First-principles data

Calculations on Pt2 Sb2 Sc1 Y1 (space group Pm, no. 6) with r2SCAN yield an electron m* (∥ b) of 0.84 mₑ, an electron m* at 3° relative to the a axis of 0.88 mₑ and an electron mass 3° off the ab-plane normal of 1.0 mₑ.

With r²SCAN+U+rVV10, we obtain for F1 I6 Li4 V1 (space group Cm, no. 8) a conduction-band effective mass along a of 7.0 mₑ and an electron m* (∥ b) of 18 mₑ.

With r2SCAN, we obtain for F4 Rh1 Tl1 (space group C2/c, no. 15) an effective electron mass at 10° to the c direction of 2.3 mₑ, an electron m* (∥ b) of 2.4 mₑ and an effective electron mass at 10° to the a* axis of 11 mₑ.

Calculations on Cl8 Co2 K1 Tl3 (space group P-3m1, no. 164) with r²SCAN+U+rVV10 yield an effective mass of electrons along the crystallographic c axis of 11 mₑ.

With r²SCAN+U+rVV10, we obtain for Br7 Cs3 V1 (space group P4/mbm, no. 127) a me* in the ab plane of 1.6 mₑ and an effective mass of electrons along the crystallographic c axis of 1.1 mₑ.

Calculations on F2 Sr2 Te2 Zn1 (space group P-4m2, no. 115) with r2SCAN yield a me* in the ab plane of 0.23 mₑ and an effective mass of electrons along the crystallographic c axis of 0.54 mₑ.

With r²SCAN+rVV10, we obtain for C16H13FN2O6 (space group P21) an electron m* (∥ b) of 6.7 mₑ.

Calculations on C14H8Cl5O3PS (space group P-1, no. 2) with r²SCAN+rVV10 yield an electron m* at 15° relative to [1−1−1] of 2.4 mₑ, an effective electron mass at 17° to the a* axis of 5.3 mₑ and an electron m* at 19° relative to [01−1] of 7.1 mₑ.

Calculations on In2AlCrS6 (space group C2/c) with r2SCAN yield an electron mass 6° off the ab-plane normal of 1.7 mₑ, an electron m* at 6° relative to the a axis of 3.0 mₑ and an electron m* (∥ b) of 4.2 mₑ.

With r²SCAN+rVV10, we obtain for C12H30Cl2N2NiO6 (space group P-1, no. 2) an electron m* at 2° relative to [111] of 27 mₑ.

With r²SCAN+rVV10, we obtain for Sr11P10 (space group Immm) an electron m* (∥ b) of 0.39 mₑ and a conduction-band effective mass along a of 0.80 mₑ.

With r²SCAN+rVV10, we obtain for Ag1 Br8 K1 La2 (space group P2/m, no. 10) an electron m* at 5° relative to [10−1] of 13 mₑ and an electron m* (∥ b) of 18 mₑ.

With r²SCAN+rVV10, we obtain for Cs2SiAs2 (space group Ibam) an effective mass of electrons along the crystallographic c axis of 0.59 mₑ, a conduction-band effective mass along a of 1.1 mₑ and an electron m* (∥ b) of 1.1 mₑ.

With r2SCAN, we obtain for Cu1 O1 Sm1 Te1 (space group P4/nmm, no. 129) a me* in the ab plane of 1.1 mₑ and an effective mass of electrons along the crystallographic c axis of 0.69 mₑ.

With r2SCAN, we obtain for Eu1 Hf1 O7 Si2 (space group C2, no. 5) an electron m* at 7° relative to [10−1] of 0.47 mₑ, an electron mass 24° off the ab-plane normal of 0.51 mₑ and an electron m* (∥ b) of 0.54 mₑ.

Calculations on Hf3 N2 O3 (space group Cm, no. 8) with r2SCAN yield an electron m* (∥ b) of 0.40 mₑ, an electron mass 28° off the ab-plane normal of 4.3 mₑ and an electron m* at 28° relative to the a axis of 7.9 mₑ.

Calculations on Au1 I4 Li1 (space group P21/c, no. 14) with r²SCAN+rVV10 yield an effective electron mass at 9° to the c direction of 0.46 mₑ, an effective electron mass at 9° to the a* axis of 0.67 mₑ and an electron m* (∥ b) of 3.0 mₑ.

With r²SCAN+rVV10, we obtain for Ge3 Se4 Sr1 (space group Pm, no. 6) an electron m* at 5° relative to the a axis of 0.23 mₑ, an electron m* (∥ b) of 0.25 mₑ and an electron mass 5° off the ab-plane normal of 4.1 mₑ.

Calculations on C10H18Cl3N2O5Tb (space group P-1, no. 2) with r²SCAN+rVV10 yield an electron effective mass m* along a direction tilted 3° from the reciprocal axis b* of 2.2 mₑ and an electron m* at 3° relative to the a axis of 6.4 mₑ.

With r²SCAN+U, we obtain for Ba2 Np1 O6 U1 (space group P-1, no. 2) an electron m* at 3° relative to [1−10] of 1.6 mₑ, an electron m* at 8° relative to [110] of 1.7 mₑ and an electron mass 9° off the ab-plane normal of 2.1 mₑ.

Calculations on As1 Cl2 Ir1 (space group P3m1, no. 156) with r²SCAN+rVV10 yield a me* in the ab plane of 0.64 mₑ and an effective mass of electrons along the crystallographic c axis of 0.78 mₑ.

Calculations on Cl6 Cs1 Sc1 Tl2 (space group R-3, no. 148) with r²SCAN+rVV10 yield a me* in the ab plane of 4.6 mₑ and an effective mass of electrons along the crystallographic c axis of 3.6 mₑ.

With r2SCAN, we obtain for F6 Li1 Rb1 Se1 (space group P312, no. 149) a me* in the ab plane of 1.6 mₑ and an effective mass of electrons along the crystallographic c axis of 2.4 mₑ.

With r²SCAN+rVV10, we obtain for Au2CdAt4 (space group I-42m) a me* in the ab plane of 0.061 mₑ and an effective mass of electrons along the crystallographic c axis of 0.10 mₑ.